DFT results

When CeNI [#129] is calculated with r2SCANh, the theoretical smallest direct gap is 1.960 eV.

We ran DFT-r2SCAN on La₆InAgZn₄ [#139] and found that its calculated density is 6.639 g cm⁻³, its mean nearest-neighbor separation is 3.267 angstrom, its a-axis length is 5.367 angstrom, its unit cell dimension c is 22.88 angstrom and its mean first-shell distance ⟨R⟩ for the La site is 3.471 angstrom.